formula; symmetry; functional; result
cubic Al7Cu4GaNi4; P-43m; r2SCAN; calculated Eg 0.0 eV
cubic Cs4HfS3Se; P-43n; r²SCAN+rVV10; "EST(h⁺) 0.35 eV; STH level depth 0.97 eV"
monoclinic AlCa4Ga7O16; Pm; r2SCAN; formation energy from the elements -2.5 eV per atom
orthorhombic AlO5SiV; Pnma; HSE06; calculated Eg 3.3 eV